Computed values

Within optB86b-vdW, Sn incorporated on the Ge sublattice (Sn(Ge)) in WGe2 (#139) (1-in-18 replacement) (remark: doubtful: it includes the strain energy of another functional's geometry) is found to have a substitution energy of 0.80 eV.

A 2D form of MoS2 was studied in HSE06, where its computed VBM–CBM gap equals 2.31 eV.

The (100) surface of Na3BiO4 (I-42m) (5.2 Å film) was studied in MACE-MPA-0 (machine-learned potential), where its specific surface energy equals 0.64 J/m^2.

Within HSE06@PBE, the (001) surface of rock-salt CaSe (Fm-3m) (14.9 Å film) is found to have an ionization energy of 5.39 eV.